Within LAK on r2SCAN geometries, an O atom (bonded to 3 In and 1 Ga; 3.16 Å from the defect) at an O vacancy (charge +2; the missing O was bonded to 1 In, 1 Ga and 1 Zn; nearest metals Zn at 1.7 Å, In at 2.1 Å, Ga at 2.9 Å, Zn at 3.2 Å and Zn at 3.5 Å) in amorphous InGaZnO4 (cooled at 270 K/ps) (remark: such values missed their lab check; a learned potential made the glass; includes a lasting rearrangement of the glass) is found to have a C_Q(¹⁷O) of 2.25 MHz.